[DFT (PBEsol)] Co2Au3In2Bi in Pmm2: a-axis length = 4.374 Å, cell length b = 6.482 Å, cell length c = 5.231 Å, ρ_calc = 12.85 g/cm^3, mean nearest-neighbour distance = 2.646 Å, shortest Au–X distance (X in the first shell) = 2.704 Å
[DFT (PBEsol)] Ag3CuF8 in R-3m: cell volume per atom = 12.5 Å³ per atom
[r2SCAN+D3(BJ)] epsilon-Ti2N in P42/mnm, +1.2% biaxial strain in the (100) plane: N(E) within ~0.2 eV of EF = 0.454 states/eV per atom, E_strain = 3.778 meV/atom, avg. in-plane stress (+ = tension) = 4.213 GPa
[r2SCAN meta-GGA] Ag2CuF4 in Cmce, +0.5% biaxial strain parallel to (001): longest Ag–neighbour distance in the first coordination sphere = 2.513 Å, out-of-plane strain normal to (001) = -0.795 %